VTaCSe2, Br dopant on a Se site (next to 3 Ta) in a sheet, 25% Br by DFT-LDA => density of states within about 0.4 eV of the Fermi level 0.380 states/eV per atom